DFT results

Calculations on the reaction Mo(CO)6 → Mo(CO)5* + CO* at a full inhibitor layer of (dimethylamino)trimethylsilane (bound by SiMe3(NMe2) → SiC5H14N* + ½ H2; 2.0 per nm²) on clean molybdenum (110) surface (1.54 nm² cell) with r2SCAN+rVV10 (remark: not checked against measurements; the inhibitors move aside, over an unknown barrier) yield a ΔE_r for forming the adsorbed products from the non-interacting reactants of -4.22 eV. With rev-vdW-DF2, we obtain for the loss of one H atom from adsorbed HCOOH to the Ru(10-15) surface, leaving HCOO* and H* (remark: not checked against measurements) a reaction energy for separately adsorbed reactants and products of -1.26 eV.